Calculated properties

B substituting for the Si atom at a dangling-bond site (three Si back bonds) near the HfO2/Si(001) interface, 0.6 Å into the Si from interface 1, the upper (001) face of Si against HfO2 | HSE06 (remark: one site in one model; not checked against measurements) | passivation reaction energy (negative if exothermic) exchanging atoms with α-rhombohedral B and Si (Fermi level at mid-gap of Si): 0.64 eV
B-for-Si substitution at an undercoordinated Si site (three Si–N back bonds, one dangling bond) near the interface in SiO2-capped Si3N4, 2.0 Å into the amorphous Si3N4 from interface 1 | r2SCAN (remark: one site in one model; not checked against measurements) | passivation reaction energy (negative if exothermic) exchanging atoms with α-rhombohedral B and Si (Fermi level at mid-gap of amorphous Si3N4): -1.08 eV
Si dangling bond (backed by two O and one Si) with B in place of the Si near the interface of SiO2 on Si0.75Ge0.25(110) strained to Si, 1.4 Å into the amorphous SiO2 from interface 1 | r2SCAN (remark: one site in one model; not checked against measurements) | passivation reaction energy (negative if exothermic) exchanging atoms with α-rhombohedral B and Si (Fermi level at mid-gap of Si0.75Ge0.25): -0.91 eV